Calculated properties

Within GGA-PBEsol, Co<sub>6</sub>HfGe<sub>6</sub> (space group P6/mmm) (r2SCAN structure) is found to have an a-axis ρ₀λ figure of merit in the constant-mean-free-path approximation of 34.2 ×10⁻¹⁶ Ω m², a resistivity–mean free path product for transport along c, constant-λ approximation of 7.92 ×10⁻¹⁶ Ω m² and a resistivity-mean free path product ρλ in the constant-λ approximation (from the orientationally averaged conductivity) of 16.2 ×10⁻¹⁶ Ω m².
Within HSE, PbZnBa (space group P6<sub>3</sub>/mmc) (r2SCAN structure) (remark: its Fermi surface is small, so slight doping could change this greatly) is found to have an a-axis ρ₀λ figure of merit in the constant-mean-free-path approximation of 147 ×10⁻¹⁶ Ω m², a resistivity–mean free path product for transport along c, constant-λ approximation of 387 ×10⁻¹⁶ Ω m² and a resistivity-mean free path product ρλ in the constant-λ approximation (from the orientationally averaged conductivity) of 185 ×10⁻¹⁶ Ω m².
Within r²SCAN, A15 IrV<sub>3</sub> (r2SCAN structure) is found to have a ρ₀λ product (constant mean free path approximation) of 13.8 ×10⁻¹⁶ Ω m².
RuTaTe<sub>4</sub> (space group Pmn2<sub>1</sub>) (r2SCAN structure, axes a < b < c) was studied in GGA-PBEsol (remark: without dispersion, so weakly bound layers or chains may lie too far apart), where its a-axis ρ₀λ figure of merit in the constant-mean-free-path approximation equals 23.3 ×10⁻¹⁶ Ω m², its (ρ₀λ)_b, constant mean free path equals 116 ×10⁻¹⁶ Ω m², its resistivity–mean free path product for transport along c, constant-λ approximation equals 155 ×10⁻¹⁶ Ω m² and its resistivity-mean free path product ρλ in the constant-λ approximation (from the orientationally averaged conductivity) equals 51.7 ×10⁻¹⁶ Ω m².